formula, symmetry, system, experiment, functional, remark, result
Au3Ag2Sn2, C2/m, "cadmium dopant on a silver site (Cd_{Ag}), 1 in 8", -, HSE06 hybrid DFT, doubtful: it includes the strain energy of another functional's geometry, ΔE_sub -0.22 eV
Sr2MgZnBi4, I-4m2, "(100) slab, 6.8 Å film", -, HISS, -, work function 4.28 eV
1T-HfTe2, P-3m1, "Zr substituting for Hf, 1 in 9", -, r2SCAN+D3(BJ), -, "lattice parameter a 3.974 Å; unit-cell edge length c 6.760 Å; doped-site bond distance d_avg, averaged over the 6 nearest neighbours 2.902 Å; change in average atomic volume -0.010 %"
Li2NbVSe4, P-6m2, "(11-20) surface, 6.8 Å film", -, vdW-DF3-opt1, doubtful: it includes the strain energy of another functional's geometry, surface energy σ 1.24 J/m2
CoNiCuSi, F-43m, "neutral nickel on the cobalt site (Ni_{Co}), 32-atom cell", -, DFT (PBEsol), -, DOS near E_F (about ±0.4 eV) 0.613 states/eV per atom; DOS spin polarization near E_F -0.81 %; net spin magnetisation per cell 1.358 μB; maximum atom-resolved spin moment 0.183 μB
In6P5As, C2, "(100) slab, 12.5 Å film", -, HISS, -, computed direct band gap 1.959 eV
AlV3O6, Cm, -, -, r2SCAN meta-GGA, -, mass density 4.618 g/cm3; average nearest-neighbor distance ⟨d_NN⟩ 1.904 Å; lattice parameter a 10.98 Å; lattice constant b 2.888 Å; unit-cell edge length c 6.497 Å; conventional unit cell angle β 105.7 deg
β-Si3N4, -, "chromium dopant on a silicon site (Cr_{Si}), 1 in 12", undoped Si3N4 (amorphous): band gap = 5.0 eV (298 K), HSE06 hybrid DFT, doubtful, computed largest energy gap near the Fermi level 2.672 eV